* Sr2Cu3ZnSb4 [P-4m2, No. 115]: r²SCAN color coordinate L* 73, CIELAB a* -3, CIE 1976 b* coordinate -5, C* 6
* Mg2MnCr3S8 [R-3m, No. 166]: r²SCAN magnetic moment per atom 0.93 μ_B/atom